Co3AlSi5 in C2/c, (310) surface, no spin | r2SCAN | work function 4.97 eV
AlMgRbH6 in P3m1 | r2SCANh | net magnetic moment 0.00 μB per atom
BeBa2SiO2N2 in Pmna | HSE06 | computed band gap 4.38 eV
Pt7Rh9Ta4 (111) in Pm | r2SCAN | surface energy 2.28 J/m²
GaAgGe2O6 in C2/c | r2SCAN | computed band gap 1.88 eV
CoSc2O4 in Fd-3m, gap: HSE06, wavelength: 589, thickness: 500 | r2SCAN+U with independent particles and HSE06's gap, at long wavelengths | long-wave refractive index by independent particles 1.97 | long-wave birefringence by independent particles 0.001
ZnAg2SiTe4 in I-42m, face: (0 0 1) | r2SCAN+rVV10, with faces that a learned potential relaxed and DFT didn't | formation energy of a 5 nm particle, from slabs that a learned potential relaxed and DFT didn't -0.063 eV per atom
ordered Mg0.25Hg0.5Cd0.25Ge0.5Si0.5P2 in P-4, carriers: holes | full matrix elements in PBEsol, on HSE06's bands | hole mobility from full matrix elements 330 cm²/(V s)
Fe5Mn2OF2 in P2/m | r2SCAN (remark: the magnetic order is undecided) | largest atomic moment 4.15 μB | magnetisation 1.26 T | size of the spin polarisation at Fermi level 45 % | lead of parallel spins over the best other order -8 meV per magnetic atom
NiCa2Si3 (110) in Fmmm, non-spin-polarized | r2SCAN | surface energy 1.13 J/m²
HfCs2SBr4 in P4/mmm | r2SCAN+rVV10 | net magnetic moment 0.00 μB per atom
IrPd2SbTe2 in Pnma | r2SCAN | volume 21.1 Å³ per atom
BeRu3O in P3m1, non-spin-polarized | r2SCAN | volume 10.9 Å³ per atom
TiAlScO5 (302) in Pnma | r2SCAN | surface energy 1.18 J/m²
Na2Si2O5 in Aem2 | r2SCAN | density 2.38 g/cm³ | energy above competing phases 14 meV/atom | cohesive energy 5.57 eV/atom [measured: Na2Si2O5 (phase not stated): density = 2.496 g/cm³]
MgCa2Li2SiN4 in C2/m | r2SCAN | volume 11.5 Å³ per atom